Computed values

| Formula | Case | Theory | Remark | Result |
|---|---|---|---|---|
| C-type Y2O3 | nickel diffusing interstitially, path: the lowest for long-range travel, charge +2 | r2SCAN meta-GGA | the supercell may bias an open shell's anisotropy; not checked against measurements | migration energy Em at ΔV/V0 = -1.5% (hydrostatic) 1.283 eV; migration energy Em at ΔV/V0 = +1.5% (hydrostatic) 1.174 eV; minimum hopping barrier among orientations at ε_biaxial = +2% in the (001) plane 1.099 eV; minimum hopping barrier among orientations at ε = -1% under uniaxial stress σ ∥ [110] 1.203 eV; minimum hopping barrier among orientations at ε = +1% under uniaxial stress σ ∥ [110] 1.192 eV |
| Si/Ti-terminated Ti5Si3(0001) with one Ti atom 1.1 Å below the surface replaced by Mg | - | r2SCAN+rVV10 on rescaled rev-vdW-DF2 geometries | the same calculation in rev-vdW-DF2 missed its lab check on pure metals; the slab may have a lower magnetic state | Mg_Ti defect formation energy with chemical potentials from solid Mg and solid Ti 1.66 eV; segregation energy ΔE_seg referenced to a like site 3.8 Å beneath the surface (negative values favour this site) -0.02 eV |